Calculated properties

* c-Si, defect pair of a substitutional Al dopant and Cr at an interstitial site, charge +1, spin 2, about Cs symmetry, nucleus: Si with 3 Si at 2.35 to 2.37 Å, 1 Al at 2.55 Å and 1 Cr at 2.65 Å, 2.65 Å from the atom with the most spin, mean of 2 alike: DD-PBE0 on HSE06 geometries ∫(ρ↑ − ρ↓) dV over the atom's Voronoi cell 0.012 electrons
* m-HfO$_2$, defect pair of a F atom occupying an O lattice site and F at an interstitial site, charge +1, spin 1/2, on the O site with 3 Hf at a mean 2.08 Å, about C1 symmetry, nucleus: Hf with 7 O at 2.05 to 2.24 Å, 3.06 Å from the atom with the most spin: r2SCAN on HSE06 geometries (remark: a lower, rearranged state exists) ∫(ρ↑ − ρ↓) dV over the atom's Voronoi cell -0.006 electrons
* 4H-SiC, defect pair of a F atom occupying a C lattice site and a vacant Si site, 4H polytype, charge 0, spin 1/2, on the hexagonal site of C and the quasi-cubic site of Si, about C1 symmetry, nucleus: F with 2 Si at 1.89 to 1.94 Å, part of the defect, 3.48 Å from the atom with the most spin: DFT-HSE06 ∫(ρ↑ − ρ↓) dV over the atom's Voronoi cell 0.001 electrons
* quartz (SiO$_2$) (P3$_2$21), defect pair of H at an interstitial site and H at an interstitial site, charge -1, spin 1/2, about C2 symmetry, nucleus: Si with 2 H at 1.63 Å and 4 O at 1.68 to 1.73 Å, 1.63 Å from the atom with the most spin: PBEsol on HSE06 geometries (remark: this charge is never the stable one) ∫(ρ↑ − ρ↓) dV over the atom's Voronoi cell 0.053 electrons